{"compound": "NO/O-terminated TiN(111), the O filling every site of the would-be next N layer", "system": "coverage 1.08 per nm², intact", "method": "rev-vdW-DF2", "remark": "an idealized termination; a bond of the surface opens", "shortest bond from adsorbate N to surface Ti [Å]": 1.88}